DFT results

r2SCAN run on a-InGaZnO4 model prepared by cooling at 270 K/ps, O atom (neighbours Ga at 1.85 Å (which has 5 O), In at 2.09 Å (6 O), In at 2.11 Å (5 O); 2.78 Å from the defect) at an O vacancy holding two H (charge 0; as two H on metals; the missing O was bonded to 2 In and 2 Zn; nearest metals Zn at 1.8 Å, Zn at 2.0 Å, In at 2.2 Å, Ga at 3.4 Å and Ga at 3.5 Å) (remark: not checked against measurements; a learned potential made the glass; includes a lasting rearrangement of the glass; with the core hole its sign may differ) finished: initial-state O 1s binding energy relative to the average for oxygen in the defect-free film = -0.80 eV, O 1s BE shift (initial state only, same atom, defective minus pristine) = -0.82 eV